Simulation summary

compound  space group  case  method  remark  surface energy [J/m²]
(102)-oriented ZnCd2MgSb4 surface  P21  -  DFT-r2SCAN  perhaps lowered by a distortion  0.43
(011)-oriented Ti2KCs5O7 surface  Pc  -  DFT-r2SCAN  -  0.33
CaScAuB3C3Bi  R3  (10-17) surface  DFT-r2SCAN  -  1.12
(100)-oriented Er2SiO4Se surface  Pbcm  -  DFT-r2SCAN  -  0.74
(01-12)-oriented Ga2BeO4 surface  R-3  -  DFT-r2SCAN  -  1.50
cinnabar (mercury sulfide)  -  (10-12) slab  DFT-r2SCAN  -  0.23
(10-11)-oriented Sn3BaS4 surface  R3  -  r2SCAN+rVV10  -  0.39
InCr2Te4  Fd-3m  (111) surface  DFT-r2SCAN  -  0.37
(010)-oriented Ga4Cd9Te11 surface  Pmm2  -  r2SCAN+rVV10  perhaps lowered by a distortion  0.42
tellurium dioxide (TeO2)  P3221  (0001) slab  DFT-r2SCAN  -  0.16
(013)-oriented Ti4Sc7N12 surface  P-1  -  DFT-r2SCAN  -  1.30
(104)-oriented Pd2BaSb2 surface  P4/nmm  -  DFT-r2SCAN  -  0.72
(0001)-oriented InBiS2 surface  P-3m1  -  r2SCAN+rVV10  -  0.24
(001)-oriented BiLaOSe2 surface  P4/nmm  -  r2SCAN+rVV10  -  0.28
TlGa2I3  P21/m  (21-2) surface  r2SCAN+rVV10  -  0.26
(211)-oriented RhNiYLu surface  F-43m  ISPIN = 1  DFT-r2SCAN  -  1.47
GaSiPN4  R-3  (11-20) surface  DFT-r2SCAN  perhaps lowered by a distortion  2.24
C4H11NBr2  Pnma  (100) surface  r2SCAN+rVV10  -  0.18
Sn4As3Se  I4/mmm  (001) surface  DFT-r2SCAN  -  0.34
(100)-oriented Sn2AuNaCl6 surface  Pa-3  -  DFT-r2SCAN  -  0.12
(10-17)-oriented In2AgNaSe4 surface  R3m  -  r2SCAN+rVV10  -  0.37
(015)-oriented ReHf2H surface  Immm  -  r2SCAN+rVV10  perhaps lowered by a distortion  1.79
(010)-oriented ClF8P surface  Pcca  -  r2SCAN+rVV10  -  0.16
(001)-oriented Cu2BaKSb2 surface  P4mm  -  r2SCAN+rVV10  -  0.30